Calculated properties

## AlNiHf4 (101) surface [P4/mcc], 8.1 Å thick film
SOGGA results
density of electronic states g(E) within roughly 0.2 eV on either side of the Fermi level: 1.102 states/eV per atom